Calculated properties

Formula; Space group; Functional; Mean Sb-site bond distance (CN = 5) [Å]
magnesium antimonate; C2/m; DFT-r2SCAN; 1.969